Simulation summary

polar o-ZrO2 co-doped on the cation sublattice with In (6.25%) and Nb (6.25%) (zero stress, single Zr28In2Nb2O64 SQS, single domain, axis 1 ∥ long axis, axis 3 ∥ P (fluorite reference)) was studied in r²SCAN+rVV10 (remark: not checked against measurements), where its piezoelectric charge coefficient (d33) equals -2.6 pm/V, its piezoelectric charge coefficient (d31) equals -4.1 pm/V, its piezoelectric charge coefficient (d32) equals -2.8 pm/V, its piezoelectric charge coefficient (d15) equals -3.5 pm/V, its piezoelectric charge coefficient (d24) equals 8.8 pm/V and its effective thin-film piezoelectric constant d33,f, clamped in plane, along c equals -4.69 pm/V.
Within ωB97M-V/SMD//B3LYP-D4, the aqueous cleavage of the Si-Ge bond of Si(GeH3)(OH)2-GeH3 (a cluster model of SiGe) by HF with acetic acid (3 further explicit waters, etchant at 1 mol/L, its parts already together, associative path) (remark: this method missed its lab check; the change with temperature is unreliable; ωB97M-V's barriers for Ge and SiGe are far above those from measured etch rates) is found to have a Δ‡G at 80 °C (greatest increase from the reactants or any preceding local minimum) of 63.4 kJ/mol and a log10 k (Eyring, per bond, k in s⁻¹, 80 °C, 1 M preassociated etchant) of 3.5.
Within r²SCAN+rVV10 on rescaled rev-vdW-DF2 geometries, the Al-terminated Al3Ti(110) surface with one Al atom at 1.1 Å depth replaced by S (remark: the same calculation in rev-vdW-DF2 missed its lab check on pure metals) is found to have an incorporation energy of S in place of Al (vs. gaseous H2S less H2 for S, crystalline Al for the removed atom) of -0.21 eV and a segregation energy E_seg with respect to the same type of site at a depth of 4.0 Å (negative if this site is favoured) of 0.16 eV.
A vacancy–H defect pair (V_Si–H_i) in alpha-quartz SiO2 (charge +1, spin 1, about C1 symmetry, nucleus: Si with 4 O at 1.61 to 1.70 Å, 3.7 Å from the atom with the most spin) was studied in HSE06 hybrid DFT, where its spin-up minus spin-down electron count in the atom's Voronoi cell equals 0.000 electrons.